Formula & System & Functional & Remark & Segregation energy from a substitutional site in bulk Mo (negative if bound) (most stable site) [eV] \\
\hline
Bi impurity in the Σ5 (001) twist GB of bcc Mo & solute coverage of one atom per 0.99 nm² & DFT (PBEsol) & the same calculation in r2SCAN missed its lab check & -1.24 \\